Simulation summary

compound  system  method  remark  nearest-neighbor distance of Zn [Å]
zinc interstitial in amorphous SiOCN with 11% hydrogen  charge state q = +2, lowest-energy site per supercell, averaged over supercells  r²SCAN  this method missed its lab check; the glass is a bond-switching model  2.00